Simulation summary

Rb2K2BeP2 (R-3m) / r2SCAN+rVV10 shifted to the HSE06 gap / calculated absorption edge offset above Eg: 0.78 eV / absorption threshold for vertical transitions at α = 10 μm⁻¹: 2.79 eV / direct contribution to the absorption coefficient at 589 nm: 0.19 per μm / photovoltaic efficiency limit of a 0.5 μm film from direct optical transitions: 10.8 %
silver copper vanadium oxide (AgCuVO4) (I-4, #82) / r2SCAN shifted to the HSE06 gap / calculated absorption edge offset above Eg: 0.25 eV / absorption threshold for vertical transitions at α = 10 μm⁻¹: 2.61 eV / direct contribution to the absorption coefficient at 589 nm: 0.00 per μm / photovoltaic efficiency limit of a 0.5 μm film from direct optical transitions: 9.1 %